Computed values

RPBE gives SrCrO4 (I41/amd) a lowest optical phonon at the zone centre (negative if imaginary) of 79.16 cm⁻¹. PBEsol predicts that beta-TeO3 ((0001)-plane biaxial strain: -4.5%, cell clamped out of plane) has a lowest optical phonon at the zone centre (negative if imaginary) of 200.1 cm⁻¹, a mean electronic relative permittivity of 5.102 and a long-wavelength refractive index (mean over directions) of 2.259. SevenNet-0 (machine-learned potential) gives orthorhombic ordered W0.5Mo0.5N (Pmm2) a lowest optical phonon at the zone centre (negative if imaginary) of 75.85 cm⁻¹. SevenNet-0 (machine-learned potential) predicts that Sr3ZrRuO7 (I4mm) has a lowest optical phonon at the zone centre (negative if imaginary) of 33.03 cm⁻¹.